Compound & Space group & Case & Functional & Remark & Surface energy [J m⁻²] \\
\hline
PbGeSSe(100) surface & Pmn2$_{1}$ & 8.1 Å film & revTPSS & doubtful: it includes the strain energy of another functional's geometry & 0.18 \\
KF & Fm-3m & (001) surface, 21.3 Å film & SevenNet-l3i5 (machine-learned potential) & - & 0.19 \\
NbW2 & Fmmm & (010) surface, 4.5 Å film & MACE-MPA-0 (machine-learned potential) & - & 2.76 \\
orthorhombic NiGe(100) surface & Pnma & 10.8 Å film & PET-OMat-S (machine-learned potential) & - & 1.63 \\